When Hf-terminated Hf2Si(101) surface, CuAl2 structure type, atomically flat and clean (cleaved so that the top layer lies 0.38 Å above the next layer, (Si), 1×1 cell) is calculated with LAK + Boltzmann transport (remark: the same calculation in r2SCAN missed its lab check on pure metals), the diffuseness 1 - p of electron scattering (share of drift momentum lost, 0 if specular) is 0.664, the added resistivity times thickness per surface of a thick film (averaged over current directions) is 43.14 μΩ cm nm, the added resistivity times thickness per surface of a thick film (current along [010]) is 34.68 μΩ cm nm, the added resistivity times thickness per surface of a thick film (current along [10-1]) is 51.28 μΩ cm nm, the diffuseness 1 - p of electron scattering (share of drift momentum lost, 0 if specular) (before relaxation) is 0.675 and the added resistivity times thickness per surface of a thick film (if it were fully diffuse) is 64.93 μΩ cm nm.
We ran r²SCAN + Boltzmann transport on D513 Cu2Al3(11-20) roughened by 0.5 monolayer of its own atoms on random lattice sites (configurational average (2 samples), supercell area A = 142 Å²) (remark: this method missed its lab check on pure metals; a wider cell would probably scatter more) and found that its diffuseness 1 - p of electron scattering (share of drift momentum lost, 0 if specular) is 0.734, its added resistivity times thickness per surface of a thick film (averaged over current directions) is 20.86 μΩ cm nm, its added resistivity times thickness per surface of a thick film (current along [0001]) is 24.90 μΩ cm nm and its added resistivity times thickness per surface of a thick film (current along [1-100]) is 16.80 μΩ cm nm.
When Si-terminated fluorite CoSi2(111) with 8.2 F atoms per nm², deposited at random and annealed (mean of 2 samples, cut with its top layer 0.77 Å above the next (Co) layer, 147 Å² surface cell) is calculated with LAK + Boltzmann transport (remark: the same calculation in r2SCAN missed its lab check on pure metals), the diffuseness 1 - p of electron scattering (share of drift momentum lost, 0 if specular) is 0.613 and the added resistivity times thickness per surface of a thick film is 11.68 μΩ cm nm.
We ran r²SCAN + Boltzmann transport on hcp Ru(10-10) with 4.3 O atoms per nm², deposited at random and annealed (mean of 2 samples, cut with its top layer 0.78 Å above the next, 92 Å² surface cell) (remark: this method missed its lab check) and found that its diffuseness 1 - p of electron scattering (share of drift momentum lost, 0 if specular) is 0.832, its added resistivity times thickness per surface of a thick film (averaged over current directions) is 5.63 μΩ cm nm, its added resistivity times thickness per surface of a thick film (current along [1-210]) is 7.42 μΩ cm nm and its added resistivity times thickness per surface of a thick film (current along [0001]) is 3.84 μΩ cm nm.
When Ru-terminated CsCl-type RuAl(100) with a flat, clean surface (primitive surface cell) is calculated with r²SCAN + Boltzmann transport (remark: this method missed its lab check on pure metals), the diffuseness 1 - p of electron scattering (share of drift momentum lost, 0 if specular) is 0.037, the added resistivity times thickness per surface of a thick film is 0.31 μΩ cm nm, the diffuseness 1 - p of electron scattering (share of drift momentum lost, 0 if specular) (before relaxation) is 0.017 and the added resistivity times thickness per surface of a thick film (if it were fully diffuse) is 8.33 μΩ cm nm.
We ran PBEsol + Boltzmann transport on H/Cu(111) (fcc) with one H adatom per cell (surface area per cell: 89 Å²) (remark: the same calculation in r2SCAN missed its lab check) and found that its diffuseness 1 - p of electron scattering (share of drift momentum lost, 0 if specular) is 0.372, its added resistivity times thickness per surface of a thick film is 4.29 μΩ cm nm, its diffuse-scattering cross-section per defect is 15.1 Å² and its rise in resistivity times thickness over the clean surface's, scaled to one defect per nm² is 1.75 μΩ cm nm.
When thin Al2O3 layer, melted and quenched, on top of an fcc-Rh(100) surface (layer loading 52 atoms per square nanometre, mean of 2 model structures, 116 Å² cell in plane) is calculated with LAK + Boltzmann transport (remark: the same calculation in r2SCAN missed its lab check; a learned potential made the layer), the diffuseness 1 - p of electron scattering (share of drift momentum lost, 0 if specular) is 0.723 and the added resistivity times thickness per surface of a thick film is 4.77 μΩ cm nm.
When F adatom on bcc Mo(100), one per surface cell (surface area per cell: 159 Å²) is calculated with PBEsol + Boltzmann transport (remark: the same calculation in r2SCAN missed its lab check; the bare face reconstructs in this cell), the diffuseness 1 - p of electron scattering (share of drift momentum lost, 0 if specular) is 0.661, the added resistivity times thickness per surface of a thick film is 8.10 μΩ cm nm, the diffuse-scattering cross-section per defect is 6.2 Å² and the rise in resistivity times thickness over the clean surface's, scaled to one defect per nm² is 0.76 μΩ cm nm.
When Cl/Al(111) (fcc) with one Cl adatom per cell (surface area per cell: 111 Å²) is calculated with r²SCAN + Boltzmann transport (remark: this method missed its lab check), the diffuseness 1 - p of electron scattering (share of drift momentum lost, 0 if specular) is 0.494, the added resistivity times thickness per surface of a thick film is 4.68 μΩ cm nm, the diffuse-scattering cross-section per defect is 2.0 Å² and the rise in resistivity times thickness over the clean surface's, scaled to one defect per nm² is 0.19 μΩ cm nm.
When Al-terminated CsCl-type NiAl(100) with 3.8 Cl atoms per nm², deposited at random and annealed (configurational average (2 samples), supercell area A = 131 Å²) is calculated with PBEsol + Boltzmann transport (remark: the same calculation in r2SCAN missed its lab check on pure metals), the diffuseness 1 - p of electron scattering (share of drift momentum lost, 0 if specular) is 0.286 and the added resistivity times thickness per surface of a thick film is 3.28 μΩ cm nm.
We ran LAK + Boltzmann transport on CsCl-type OsAl(110) with a flat, clean surface (102 Å² surface cell) (remark: the same calculation in r2SCAN missed its lab check on pure metals; the bare face reconstructs in this cell) and found that its diffuseness 1 - p of electron scattering (share of drift momentum lost, 0 if specular) is 0.556, its added resistivity times thickness per surface of a thick film (averaged over current directions) is 6.16 μΩ cm nm, its added resistivity times thickness per surface of a thick film (current along [001]) is 1.54 μΩ cm nm, its added resistivity times thickness per surface of a thick film (current along [1-10]) is 10.79 μΩ cm nm, its diffuseness 1 - p of electron scattering (share of drift momentum lost, 0 if specular) (before relaxation) is 0.447 and its added resistivity times thickness per surface of a thick film (if it were fully diffuse) is 11.08 μΩ cm nm.
When L12 Al3Li(111) with a flat, clean surface (primitive surface unit cell) is calculated with PBEsol + Boltzmann transport (remark: the same calculation in r2SCAN missed its lab check on pure metals), the diffuseness 1 - p of electron scattering (share of drift momentum lost, 0 if specular) is 0.685, the added resistivity times thickness per surface of a thick film is 9.68 μΩ cm nm, the diffuseness 1 - p of electron scattering (share of drift momentum lost, 0 if specular) (before relaxation) is 0.679 and the added resistivity times thickness per surface of a thick film (if it were fully diffuse) is 14.14 μΩ cm nm.
We ran PBEsol + spin-orbit coupling + Boltzmann transport on Si-terminated PtSi(100) surface, MnP structure type, atomically flat and clean (cleaved so that the top layer lies 0.96 Å above the next layer, (Pt), 1×1 cell) (remark: the same calculation in r2SCAN missed its lab check on pure metals) and found that its diffuseness 1 - p of electron scattering (share of drift momentum lost, 0 if specular) is 0.181, its added resistivity times thickness per surface of a thick film (averaged over current directions) is 5.60 μΩ cm nm, its added resistivity times thickness per surface of a thick film (current along [010]) is 9.39 μΩ cm nm, its added resistivity times thickness per surface of a thick film (current along [001]) is 1.87 μΩ cm nm, its diffuseness 1 - p of electron scattering (share of drift momentum lost, 0 if specular) (before relaxation) is 0.250 and its added resistivity times thickness per surface of a thick film (if it were fully diffuse) is 30.91 μΩ cm nm.
We ran PBEsol + Boltzmann transport on Al/Mo-terminated A15 Mo3Al(100) with a flat, clean surface (primitive surface unit cell) (remark: the same calculation in r2SCAN missed its lab check on pure metals) and found that its diffuseness 1 - p of electron scattering (share of drift momentum lost, 0 if specular) is 0.061, its added resistivity times thickness per surface of a thick film (averaged over current directions) is 2.13 μΩ cm nm, its added resistivity times thickness per surface of a thick film (current along the less resistive of two perpendicular surface axes) is 1.72 μΩ cm nm, its added resistivity times thickness per surface of a thick film (current along the more resistive of two perpendicular surface axes) is 2.54 μΩ cm nm, its diffuseness 1 - p of electron scattering (share of drift momentum lost, 0 if specular) (before relaxation) is 0.063 and its added resistivity times thickness per surface of a thick film (if it were fully diffuse) is 35.11 μΩ cm nm.
We ran r²SCAN + Boltzmann transport on clean LaSi2(100) surface (ThSi2-type structure) (primitive surface unit cell) (remark: this method missed its lab check on pure metals; a lower electronic state was found but not used) and found that its diffuseness 1 - p of electron scattering (share of drift momentum lost, 0 if specular) is 0.468, its added resistivity times thickness per surface of a thick film (averaged over current directions) is 12.87 μΩ cm nm, its added resistivity times thickness per surface of a thick film (current along [010]) is 8.81 μΩ cm nm, its added resistivity times thickness per surface of a thick film (current along [001]) is 16.95 μΩ cm nm, its diffuseness 1 - p of electron scattering (share of drift momentum lost, 0 if specular) (before relaxation) is 0.521 and its added resistivity times thickness per surface of a thick film (if it were fully diffuse) is 27.47 μΩ cm nm.
When fcc Ir(100) roughened by a compact island of about half a monolayer of its own atoms (surface area per cell: 118 Å²) is calculated with PBEsol + spin-orbit coupling + Boltzmann transport (remark: the same calculation in r2SCAN missed its lab check), the diffuseness 1 - p of electron scattering (share of drift momentum lost, 0 if specular) is 0.790 and the added resistivity times thickness per surface of a thick film is 6.07 μΩ cm nm.
We ran PBEsol + Boltzmann transport on clean RhSi(010) surface (MnP-type structure) (primitive surface unit cell) (remark: the same calculation in r2SCAN missed its lab check on pure metals) and found that its diffuseness 1 - p of electron scattering (share of drift momentum lost, 0 if specular) is 0.713, its added resistivity times thickness per surface of a thick film (averaged over current directions) is 136.61 μΩ cm nm, its added resistivity times thickness per surface of a thick film (current along [100]) is 225.55 μΩ cm nm, its added resistivity times thickness per surface of a thick film (current along [001]) is 47.72 μΩ cm nm, its diffuseness 1 - p of electron scattering (share of drift momentum lost, 0 if specular) (before relaxation) is 0.803 and its added resistivity times thickness per surface of a thick film (if it were fully diffuse) is 191.62 μΩ cm nm.
We ran PBEsol + Boltzmann transport on Al-terminated θ-CuAl2(101) with a flat, clean surface (cleaved so that the top layer lies 1.19 Å above the next layer, (Al), 1×1 cell) (remark: the same calculation in r2SCAN missed its lab check on pure metals) and found that its diffuseness 1 - p of electron scattering (share of drift momentum lost, 0 if specular) is 0.965, its added resistivity times thickness per surface of a thick film (averaged over current directions) is 14.02 μΩ cm nm, its added resistivity times thickness per surface of a thick film (current along [010]) is 15.21 μΩ cm nm, its added resistivity times thickness per surface of a thick film (current along [10-1]) is 12.85 μΩ cm nm, its diffuseness 1 - p of electron scattering (share of drift momentum lost, 0 if specular) (before relaxation) is 1.006 and its added resistivity times thickness per surface of a thick film (if it were fully diffuse) is 14.53 μΩ cm nm.
We ran LAK + Boltzmann transport on CsCl-type RhAl(110) with an ordered adlayer of one O atom per primitive surface cell (primitive surface unit cell) (remark: the same calculation in r2SCAN missed its lab check on pure metals; the layer's order was imposed; the layer has no moiré or disorder to scatter from) and found that its diffuseness 1 - p of electron scattering (share of drift momentum lost, 0 if specular) is 0.118, its added resistivity times thickness per surface of a thick film (averaged over current directions) is 3.45 μΩ cm nm, its added resistivity times thickness per surface of a thick film (current along [001]) is 1.41 μΩ cm nm and its added resistivity times thickness per surface of a thick film (current along [1-10]) is 5.53 μΩ cm nm.
We ran PBEsol + Boltzmann transport on Al-terminated C2/m CuAl(001) with one adsorbed N atom per cell (cut with its top layer 0.22 Å above the next (Al) layer, termination variant 1, 146 Å² surface cell, cell with β = 125°) (remark: the same calculation in r2SCAN missed its lab check on pure metals; the bare face reconstructs in this cell) and found that its diffuseness 1 - p of electron scattering (share of drift momentum lost, 0 if specular) is 0.739, its added resistivity times thickness per surface of a thick film (averaged over current directions) is 17.13 μΩ cm nm, its added resistivity times thickness per surface of a thick film (current along [010]) is 11.87 μΩ cm nm, its added resistivity times thickness per surface of a thick film (current along [100]) is 22.35 μΩ cm nm, its diffuse-scattering cross-section per defect is 26.4 Å² and its rise in resistivity times thickness over the clean surface's, scaled to one defect per nm² is 6.11 μΩ cm nm.
When Al adatom on Si-terminated NiSi2(111) (fluorite structure), one per surface cell (termination with the outermost layer 0.78 Å above the (Ni) layer beneath it, 151 Å² surface supercell) is calculated with PBEsol + Boltzmann transport (remark: the same calculation in r2SCAN missed its lab check on pure metals), the diffuseness 1 - p of electron scattering (share of drift momentum lost, 0 if specular) is 0.548, the added resistivity times thickness per surface of a thick film is 15.52 μΩ cm nm, the diffuse-scattering cross-section per defect is 7.6 Å² and the rise in resistivity times thickness over the clean surface's, scaled to one defect per nm² is 2.15 μΩ cm nm.
When D019 Al3Y(0001) with a flat, clean surface (primitive surface cell) is calculated with PBEsol + Boltzmann transport (remark: the same calculation in r2SCAN missed its lab check on pure metals), the diffuseness 1 - p of electron scattering (share of drift momentum lost, 0 if specular) is 0.330, the added resistivity times thickness per surface of a thick film is 20.12 μΩ cm nm, the diffuseness 1 - p of electron scattering (share of drift momentum lost, 0 if specular) (before relaxation) is 0.333 and the added resistivity times thickness per surface of a thick film (if it were fully diffuse) is 60.94 μΩ cm nm.
We ran LAK + Boltzmann transport on Al-terminated P6/mmm Zr4Al3(0001) with a flat, clean surface (primitive surface cell) (remark: the same calculation in r2SCAN missed its lab check on pure metals) and found that its diffuseness 1 - p of electron scattering (share of drift momentum lost, 0 if specular) is 0.165, its added resistivity times thickness per surface of a thick film is 5.00 μΩ cm nm, its diffuseness 1 - p of electron scattering (share of drift momentum lost, 0 if specular) (before relaxation) is 0.065 and its added resistivity times thickness per surface of a thick film (if it were fully diffuse) is 30.29 μΩ cm nm.
When Si-terminated NiSi(101) surface, MnP structure type, atomically flat and clean (cut with its top layer 0.63 Å above the next (Si) layer, termination variant 1, primitive surface cell) is calculated with r²SCAN + Boltzmann transport (remark: this method missed its lab check on pure metals), the diffuseness 1 - p of electron scattering (share of drift momentum lost, 0 if specular) is 0.431, the added resistivity times thickness per surface of a thick film (averaged over current directions) is 11.59 μΩ cm nm, the added resistivity times thickness per surface of a thick film (current along [010]) is 8.82 μΩ cm nm, the added resistivity times thickness per surface of a thick film (current along [10-1]) is 14.34 μΩ cm nm, the diffuseness 1 - p of electron scattering (share of drift momentum lost, 0 if specular) (before relaxation) is 0.424 and the added resistivity times thickness per surface of a thick film (if it were fully diffuse) is 26.90 μΩ cm nm.